ordered GaP0.875As0.125 (Cm), neutral gallium vacancy defect (site 3 of 8), 32-atom cell, from the pure elements by GGA-PBEsol (remark: doubtful: it relaxed to a cell whose proportions differ from the given one's by over 8%) => formation energy 4.19 eV
TaCu2Zn3 (P4/mmm), neutral zinc antisite on the tantalum site, 24-atom cell, from the pure elements by HSE06 (remark: doubtful: it includes the strain energy of another functional's geometry) => formation energy 0.60 eV
Pd3Au4Bi (I4/mmm), neutral Bi vacancy, 32-atom cell, from the pure elements by rev-vdW-DF2 (remark: doubtful: it includes the strain energy of another functional's geometry) => formation energy 1.02 eV
SrMgPdSi2 (I-4m2), neutral palladium vacancy defect, 25-atom cell, from the pure elements by HSE06 (remark: doubtful: it includes the strain energy of another functional's geometry) => formation energy 2.45 eV
TaW2Mo3C3 (Cm), neutral carbon vacancy defect (next to 4 Mo, 1 Ta and 1 W), 27-atom cell, from the pure elements by PET-OMat-S (machine-learned potential) => formation energy 1.06 eV
BaCaSn2O6 (Pmn21), neutral calcium antisite on the barium site, 40-atom cell, from the pure elements by r²SCAN => formation energy -0.12 eV
Mg2BeCd3Te6 (P3m1), neutral tellurium vacancy defect (site 6 of 6), 48-atom cell, from the pure elements by HSE06 => formation energy 3.21 eV
Nb4InSiC2 (P-6m2), neutral silicon vacancy defect, 32-atom cell, from the pure elements by PET-OMat-S (machine-learned potential) => formation energy 1.88 eV
In2GaAl3P6 (Pm), neutral native indium interstitial, 24-atom cell, from the pure elements by r2SCAN+rVV10 => formation energy 4.11 eV
HfCoIn5 (P4/mmm), neutral Co-on-In antisite (12-fold site), 28-atom cell, from the pure elements by N12 (remark: doubtful: it includes the strain energy of another functional's geometry) => formation energy -0.06 eV
Y3Sc4InN8 (P-4m2), neutral Sc vacancy (site 1 of 3), 32-atom cell, from the pure elements by MACE-MPA-0 (machine-learned potential) => formation energy 7.82 eV
Zr3PdZn8 (Cm), neutral Zn vacancy (site 1 of 4), 36-atom cell, from the pure elements by BEEF-vdW (remark: doubtful: it includes the strain energy of another functional's geometry) => formation energy 0.67 eV
CdZn6O7 (Imm2), neutral oxygen vacancy defect (site 2 of 4), 28-atom cell, from the pure elements by GGA-PBEsol => formation energy 3.86 eV
InGa2AlO6 (R-3), neutral native aluminum interstitial, 40-atom cell, from the pure elements by MACE-MPA-0+D3(BJ) (machine-learned potential) => formation energy -0.81 eV
Ca6AgGa5 (Cmmm), neutral native calcium interstitial, 36-atom cell, from the pure elements by PET-OMAD-S (machine-learned potential) => formation energy 1.74 eV
Tl2PdBr4 (P4/mmm), neutral thallium vacancy defect, 28-atom cell, from the pure elements by rSCAN (remark: doubtful: it includes the strain energy of another functional's geometry) => formation energy 2.43 eV
In3SbSe2 (I4/mmm), neutral antimony vacancy defect, 30-atom cell, from the pure elements by r²SCAN => formation energy 1.03 eV
Pt2SSe2Te (Pm), neutral native selenium interstitial, 24-atom cell, from the pure elements by r2SCAN+D3(BJ) => formation energy 2.21 eV
In6P5Sb (P3m1), neutral phosphorus vacancy defect (site 5 of 5), 36-atom cell, from the pure elements by r²SCAN => formation energy 2.05 eV
PtPd5As (P4/mmm), neutral arsenic antisite on the palladium site (12-fold site), 28-atom cell, from the pure elements by HSE06 (remark: doubtful: it includes the strain energy of another functional's geometry) => formation energy -0.25 eV
Ba2BiNbO6 (R3), neutral barium vacancy defect (site 1 of 2), 30-atom cell, from the pure elements by GGA-PBEsol => formation energy 6.26 eV
Pb8Se3Te5 (Pmm2), neutral Pb vacancy (site 1 of 6), 32-atom cell, from the pure elements by HSE06 (remark: doubtful: it includes the strain energy of another functional's geometry) => formation energy 2.32 eV
Ca5MgGa2 (Fmmm), neutral magnesium vacancy defect, 32-atom cell, from the pure elements by MACE-MPA-0 (machine-learned potential) => formation energy 0.48 eV
BaIr2Ga9 (P6/mmm), neutral iridium vacancy defect, 24-atom cell, from the pure elements by GGA-PBEsol => formation energy 1.83 eV